With PBEsol on rescaled r2SCAN geometries, we obtain for I at a vacancy trap on the C sublattice of CTi (#225) (I next to 6 Ti and 12 C) (remark: not checked against measurements; the small cell strains the interstitial, raising its energy; the small cell strains the trapped impurity, raising its energy) an E_b of interstitial I to the vacancy (no ZPE, E_b > 0 for attraction) of 3.59 eV and a zero-point-corrected vacancy binding energy E_bind of interstitial I (ZPE from r2SCAN, positive when binding is favorable) of 3.59 eV.